Simulation summary

monoclinic WO3 [P21/c] by DFT-PBE => shortest interatomic distance involving W 1.786 angstrom
zinc tungstate [P2/c] by rVV10 => shortest interatomic distance involving W 1.812 angstrom
tungsten disulphide [P2_1/c] by DFT-PBEsol => shortest interatomic distance involving W 2.326 angstrom